Calculated properties

clean Rh(111), ordered monolayer of the phosphonic acid C12H11O3P (R-PO(OH)2 → RPO3H* + ½ H2, R = biphenyl-4-yl), packing density 4.6 molecules/nm², 2 per supercell
functional: BEEF-vdW on rev-vdW-DF2 geometries
remark: this kind of calculation missed its lab check; such changes were mostly too negative
change in work function on coating: -1.96 eV

clean Co(0001), ordered monolayer of the alkyne C8H6 (R-C≡CH → RCC* + ½ H2, R = phenyl), packing density 4.76 molecules/nm², 2 per supercell
functional: r²SCAN+rVV10 on rev-vdW-DF2 geometries
remark: this kind of calculation missed its lab check; such changes were mostly too negative
change in work function on coating: -1.39 eV

bare tetragonal SrTiO3(001), TiO2-ended, ordered monolayer of the carboxylic acid C11H5F17O2 (R-COOH → RCOO* + H*, R = 1H,1H,2H,2H-perfluorodecyl, H* on a surface anion), packing density 2.2 molecules/nm², 2 per supercell
functional: r²SCAN+rVV10 on rev-vdW-DF2 geometries
remark: this kind of calculation missed its lab check; such changes were mostly too negative
change in work function on coating (the step in the vacuum level, with no band bending): -0.23 eV

bare rutile TiO2(110), ordered monolayer of the amine C10H6F17N (R-NH2 → RNH2*, R = 1H,1H,2H,2H-perfluorodecyl), packing density 2.61 molecules/nm², 1 per supercell
functional: r²SCAN+rVV10 on rev-vdW-DF2 geometries
remark: this kind of calculation missed its lab check; sensitive to the slab's thickness; such changes were mostly too negative
change in work function on coating (the step in the vacuum level, with no band bending): -0.66 eV

unfunctionalized RuAl(110), ordered monolayer of the carboxylic acid C19H38O2 (R-COOH → RCOO* + ½ H2, R = octadecyl), packing density 3.19 molecules/nm², 2 per supercell
functional: BEEF-vdW on rev-vdW-DF2 geometries
remark: this kind of calculation missed its lab check; r2SCAN+rVV10's magnetism here may be an artefact; such changes were mostly too negative
change in work function on coating: -0.96 eV